rhombohedral BaAgZnIn [R3m] | PET-OMAD-S (machine-learned potential) | min. optical phonon freq. at Γ (imag. as negative) 62.13 cm⁻¹